B4C2LaPa (R-3m) was studied in r2SCAN, where its net magnetic moment μ equals 0.00 μB per atom. InGa2S4 (Imm2) was studied in r²SCAN+rVV10, where its net magnetic moment μ equals 0.00 μB per atom. NiAs-type IrSn (P6_3/mmc) was studied in r2SCAN, where its net magnetic moment μ equals 0.00 μB per atom. Ge2H4Mg3O9 (P31m) was studied in r²SCAN+rVV10, where its net magnetic moment μ equals 0.00 μB per atom.